DFT results

The reaction HfCl4 → HfCl4* (between the inhibitors) at a full inhibitor layer of pinacolborane (bound by HBpin + H* → BC6H12O2* + H2; 3.3 per nm²), less one molecule per cell, on a-HfO$_2$ with an OH site density of 6.7 sites/nm² (1.19 nm² cell) was studied in rev-vdW-DF2//r²SCAN+rVV10 (remark: not checked against measurements; one patch of a glass that a learned potential made; the top may be a constrained point on the way into the layer), where its apparent barrier (transition state vs. separated reactants) equals -0.25 eV and its reaction barrier from the adsorbed state equals 0.27 eV.
The reaction MoOF4 → MoF4* + O* at a full inhibitor layer of aniline (bound by aniline → C6H6N* + ½ H2; 2.7 per nm²), less one molecule per cell, on bare tungsten(110) (1.48 nm² cell) was studied in rev-vdW-DF2//r²SCAN+rVV10 (remark: not checked against measurements; from a constrained structure, not a true saddle), where its apparent barrier (transition state vs. separated reactants) equals -3.95 eV and its ΔE$_{TS}$, inhibited minus uninhibited surface, each at its best site equals -0.36 eV.
Within r²SCAN+rVV10, the reaction Ru(acac)2(CO)2 → Ru(acac)(CO)2* + acac* (Ru(acac)2(CO)2 = bis(acetylacetonato)dicarbonylruthenium) at a full inhibitor layer of acetic acid (bound by AcOH → C2H3O2* + ½ H2; 7.6 per nm²) on bare ruthenium(0001) (1.57 nm² cell) (remark: not checked against measurements; a surface atom is drawn up, over an unknown barrier; from a constrained structure, not a true saddle) is found to have an apparent barrier (transition state vs. separated reactants) of 6.84 eV, a reaction barrier from the adsorbed state of 7.39 eV and a ΔE$_{TS}$, inhibited minus uninhibited surface, each at its best site of 10.34 eV.
The reaction [C7H5O2]* + Ru(EtCp)2 → EtCp* + [C7H5O2]Ru(EtCp) (Ru(EtCp)2 = bis(ethylcyclopentadienyl)ruthenium) at a full inhibitor layer of benzoic acid (bound by PhCOOH + OH* → C7H5O2* + H2O; 3.4 per nm²) on a-SiO$_2$ with an OH site density of 4.1 sites/nm² (1.45 nm² cell) was studied in rev-vdW-DF2//r²SCAN+rVV10 (remark: not checked against measurements; from a constrained structure, not a true saddle; one patch of a glass that a learned potential made; the slab has a lower form), where its apparent barrier (transition state vs. separated reactants) equals 4.72 eV and its reaction barrier from the adsorbed state equals 5.41 eV.
The reaction Ru(EtCp)(NC4H4) → C11H12NRu* + H* (by C-H scission, on the surface's metal atoms; Ru(EtCp)(NC4H4) = (ethylcyclopentadienyl)(pyrrolyl)ruthenium) at a full inhibitor layer of bis(dimethylamino)dimethylsilane (bound by SiMe2(NMe2)2 → SiC4H12N* + C2H6N*; 1.1 per nm²), less one molecule per cell, on pristine (100) surface of TiN (1.78 nm² cell) was studied in rev-vdW-DF2//r²SCAN+rVV10 (remark: not checked against measurements), where its apparent barrier (transition state vs. separated reactants) equals -0.51 eV, its reaction barrier from the adsorbed state equals 1.83 eV and its ΔE$_{TS}$, inhibited minus uninhibited surface, each at its best site equals -0.22 eV.
The reaction SiH(NMe2)3 → Si(NMe2)3* + H* (SiH(NMe2)3 = tris(dimethylamino)silane) at a full inhibitor layer of butanethiol (bound by BuSH → C4H9S* + ½ H2; 6.1 per nm²) on bare Cu(111) (1.48 nm² cell) was studied in r²SCAN+rVV10 (remark: not checked against measurements; a structure isn't fully relaxed; a surface atom is drawn up, over an unknown barrier; from a constrained structure, not a true saddle; its electronic state is in doubt), where its apparent barrier (transition state vs. separated reactants) equals 3.68 eV, its reaction barrier from the adsorbed state equals 4.10 eV and its ΔE$_{TS}$, inhibited minus uninhibited surface, each at its best site equals 4.67 eV.